We ran r²SCAN on interstitial H in amorphous InGaZnO4 of low density (5.24 g/cm³) (mean over samples) (remark: a learned potential made the glass; not checked against measurements; the RPA puts such levels lower in energy; some of its traps are shallow in r2SCAN, and may ionise in a larger cell) and found that its depth of the thermodynamic transition level ε(+1/-1) below the CBM, using the most stable site for each charge is -0.51 eV.